DFT results

We ran r2SCAN+rVV10 on rescaled r2SCAN geometries on the Cl–vacancy complex in Cu (Fm-3m) (Cl coordinated by 12 Cu, vacancy formation energy included, Cl referenced to gas-phase Cl2) (remark: not checked against measurements) and found that its heat of solution without zero-point correction is 1.58 eV and its heat of solution with the ZPE correction calculated in r2SCAN is 1.58 eV.
When magnesium replacing aluminum in Al3Ti (I4/mmm) (most favorable crystallographically distinct site, rich conditions limited only by the pure elements or spontaneous vacancies, no other intermetallics or compounds included) is calculated with r2SCAN (remark: not checked against measurements), the heat of solution of bulk magnesium at the Ti-rich limit is 0.48 eV and the heat of solution of bulk magnesium at the Al-rich limit is 1.06 eV.
We ran RPBE on r2SCAN geometries on Ag on Sc's site in Al3Sc (Pm-3m) (rich limits set by the pure elements or spontaneous vacancies, ignoring other compounds) (remark: not checked against measurements) and found that its heat of solution of bulk silver at the Al-rich limit is 0.85 eV and its heat of solution of bulk silver at the Sc-rich limit is 2.60 eV.
When one N2 molecule in amorphous AlN (at one cell's lowest site, centred 2.11 Å from the nearest atom of the undisturbed glass, closest contact N to Al 1.90 Å) is calculated with PBE0-D3(BJ) on r2SCAN+rVV10 geometries (remark: not checked against measurements; a learned potential made the glass; for the intact gas, which may also react with the glass; the gas is partly an ion, which semilocal DFT favours), the E(host + dissolved gas) − E(host) − E(free gas) is 2.70 eV.
When one Kr atom in trigonally bonded (sp²) a-BN (most stable site in a single supercell, center 3.07 Å from the nearest unperturbed host atom, shortest guest–host distance d(Kr–B) = 3.14 Å) is calculated with r2SCAN+rVV10 (remark: not checked against measurements; the glass is a bond-switching model), the E(host + dissolved gas) − E(host) − E(free gas) is -0.27 eV and the zero-point energy (ZPE) contribution to the energy of solution is 0.01 eV.
We ran PBEsol on rescaled r2SCAN geometries on C bound to the Rh vacancy in AlRh (Pm-3m) (4 Al and 1 Rh around C, counting the energy to form the vacancy, diamond as the C source, removed Rh placed in a pure Rh reservoir) (remark: not checked against measurements) and found that its heat of solution without zero-point correction is 5.00 eV.
We ran DD-PBE0 on r2SCAN geometries on zinc interstitial in amorphous Al3O3N (charge +2, Fermi level at the gap centre, ⟨lowest-energy site⟩ averaged over the simulation cells) (remark: not checked against measurements; a learned potential made the glass; the glass settled further in some cells) and found that its insertion energy relative to an isolated Zn atom is -0.59 eV.
When interstitial O in Os (P63/mmc) (most stable site, O next to 4 Os, O taken from H2O with release of H2) is calculated with r2SCAN+rVV10 on rescaled r2SCAN geometries (remark: the same calculation in r2SCAN missed its lab check on heats of solution), the heat of solution without zero-point correction is 4.97 eV and the heat of solution with the ZPE correction calculated in r2SCAN is 4.80 eV.
When ruthenium interstitial in amorphous La2O3 (charge -1, Fermi level at the gap centre, ⟨lowest-energy site⟩ averaged over the simulation cells) is calculated with PBEsol on r2SCAN geometries (remark: not checked against measurements; a learned potential made the glass; charge or spin leaves the guest in some cells; the glass settled further in some cells; this method may prefer other sites), the solution energy relative to bulk Ru is 3.63 eV and the insertion energy relative to an isolated Ru atom is -4.13 eV.
We ran RPBE on rescaled r2SCAN geometries on H bound to the Ti vacancy in NTi2 (P4_2/mnm) (H neighboring 3 Ti and 1 N, vacancy creation included, reference states: H2(g) for added H, elemental titanium for removed Ti) (remark: not checked against measurements) and found that its heat of solution without zero-point correction is 2.83 eV and its heat of solution with the ZPE correction calculated in r2SCAN is 2.87 eV.
When the zinc interstitial in Si2Ti (Fddd) is calculated with optB86b-vdW on r2SCAN geometries (remark: not checked against measurements), the solution energy of Zn relative to bulk Zn is 2.73 eV.
When one H2 molecule in amorphous SiO2 structure of typical density obtained via bond-switching moves (most stable site in a single supercell, center 2.83 Å from the nearest unperturbed host atom, shortest guest–host distance d(H–O) = 2.53 Å) is calculated with rev-vdW-DF2 on r2SCAN+rVV10 geometries (remark: not checked against measurements; the glass is a bond-switching model), the E(host + dissolved gas) − E(host) − E(free gas) is -0.11 eV.
We ran r2SCAN on r2SCAN+rVV10 geometries on one He atom in glassy HfO2 (most stable site in a single supercell, center 2.31 Å from the nearest unperturbed host atom, shortest guest–host distance d(He–O) = 2.39 Å) (remark: not checked against measurements; a learned potential made the glass) and found that its E(host + dissolved gas) − E(host) − E(free gas) is 0.28 eV.
We ran optB86b-vdW on r2SCAN geometries on Ru on Ti's site in TiAlN2 (I41/amd) (an ordered alloy) (remark: not checked against measurements) and found that its E_sol(Ru), μ_Ru = E_bulk(Ru), μ_Ti = E_bulk(Ti) is 4.17 eV.
We ran PBEsol on rescaled r2SCAN geometries on O bound to the Al vacancy in AlRu (Pm-3m) (O coordinated by 2 Al and 2 Ru, one Ru displaced from its site onto the Al sublattice, vacancy formation energy included, O referenced to O2 gas and removed Al to elemental Al) (remark: not checked against measurements) and found that its heat of solution without zero-point correction is 2.06 eV and its heat of solution with the ZPE correction calculated in r2SCAN is 2.08 eV.
When Ni on Ta's site in TiTaN2 (I41/amd) (an ordered alloy) is calculated with optB86b-vdW on r2SCAN geometries (remark: not checked against measurements), the E_sol(Ni), μ_Ni = E_bulk(Ni), μ_Ta = E_bulk(Ta) is 2.21 eV.
We ran PBEsol on r2SCAN geometries on titanium replacing tantalum in CTa (Fm-3m) (Δμ_i ≤ 0 and vacancy E_f ≥ 0 as the only bounds on the rich limits, no limits from other compounds) (remark: not checked against measurements) and found that its heat of solution of bulk titanium at the Ta-rich limit is -1.87 eV and its heat of solution of bulk titanium at the C-rich limit is -2.30 eV.
When a single Ga impurity in phosphosilicate glass at 1 P : 8 Si (charge +3, Fermi level at the gap centre, ⟨lowest-energy site⟩ averaged over the simulation cells) is calculated with r2SCAN (remark: not checked against measurements; the glass is a bond-switching model), the solution energy relative to bulk Ga is 5.25 eV and the insertion energy relative to an isolated Ga atom is 2.41 eV.
When one HF molecule in amorphous SiO2 with one OH group to six Si (modelled as Si36O75H6) (at one cell's lowest site, centred 2.51 Å from the nearest atom of the undisturbed glass, closest contact H to O 1.81 Å) is calculated with PBE0-D3(BJ) on r2SCAN+rVV10 geometries (remark: not checked against measurements; the glass is a bond-switching model), the E(host + dissolved gas) − E(host) − E(free gas) is -0.47 eV.
We ran optB86b-vdW on r2SCAN geometries on Au on Si's site in NiSi (Pnma) (remark: not checked against measurements) and found that its E_sol(Au), μ_Au = E_bulk(Au), μ_Si = E_bulk(Si) is 1.48 eV.
When rhenium interstitial in amorphous Ru50Ta50 (atom relaxed after insertion at the largest voids, unweighted mean over sites) is calculated with r2SCAN (remark: not checked against measurements; a learned potential made the glass), the solution energy relative to bulk Re is 0.39 eV and the formation energy of the saddle-point configuration of the lowest-barrier hop, with μ_Re = E(bulk Re) is 1.88 eV.
We ran r2SCAN on Si on Mo's site in MoN (Pnma) (rich limits set by the pure elements or spontaneous vacancies, ignoring other compounds) (remark: not checked against measurements; the perfect host can distort, which makes this less sure; may not be converged with the cell's size) and found that its heat of solution of bulk silicon at the Mo-rich limit is 1.91 eV and its heat of solution of bulk silicon at the N-rich limit is 0.89 eV.
When titanium on a lattice site in Ir (Fm-3m) is calculated with RPBE on r2SCAN geometries (remark: not checked against measurements), the solution energy of Ti relative to bulk Ti is -2.73 eV.
We ran PBEsol on rescaled r2SCAN geometries on O trapped at a vacancy of Ni in Ni2Si (Pnma) (the lowest of the inequivalent Ni sites, O next to 2 Si and 2 Ni, including the vacancy's formation, O taken from O2 gas, removed Ni referred to the pure element) (remark: not checked against measurements) and found that its heat of solution without zero-point correction is 0.36 eV and its heat of solution with the ZPE correction calculated in r2SCAN is 0.39 eV.